Calculated properties

formula; space group; case; theory; remark; result
CH4 adsorbed on α-cristobalite SiO2(101) with 4.9 Si-H per nm²; -; coverage 0.61 per nm², intact; HSE06-D3//r2SCAN+rVV10; not checked against measurements; electronic adsorption energy ΔE_ads, exothermic negative -0.16 eV
initially bare diamond(100), with symmetric dimers (2×1), after adsorbing 4.0 HF per nm²; -; A = 1.01 nm² per surface cell; r2SCAN+rVV10; r2SCAN+rVV10's magnetism here may be an artefact; N_broken (back bonds, per cell) 0
interstitial O near the interface of amorphous HfO2 on amorphous InGa3Zn2O8; -; 0.3 Å into the amorphous InGa3Zn2O8 from interface 1, bonded to 1 O + 2 Zn at charge +1, bonded to 2 Hf + 2 Zn at charge -2, Fermi level at the VBM of amorphous InGa3Zn2O8, against O2 molecules; HSE; "one site in one model; not checked against measurements"; defect formation energy in charge state 0 0.75 eV
β-Ga2O3; C2/m, monoclinic; Mg-Hf pair (Mg_Ga–Hf_Ga), charge +1, spin 1/2, on the Ga site with 6 O at a mean 2.00 Å and the Ga site with 6 O at a mean 2.00 Å, about C1 symmetry, nucleus: O with 2 Ga at 1.81 to 1.82 Å and 1 Mg at 1.98 Å, 2.89 Å from the atom with the most spin; DD-PBE0 on HSE06 geometries; -; "a_iso(¹⁷O) -4.68 MHz; axial component of the ¹⁷O hyperfine tensor, (A∥ − A_iso)/2 -4.50 MHz; ¹⁷O nuclear quadrupole coupling e²Qq/h 5.67 MHz; Voronoi atomic spin population ρ 0.024 electrons"